## Ba₂MgC₆O₆N₆ in R-3, H in an interstitial position
r2SCAN with HSE06 band edges results
transition level above valence band (+1/-1): 3.79 eV
transition level below conduction band (+1/-1): 1.90 eV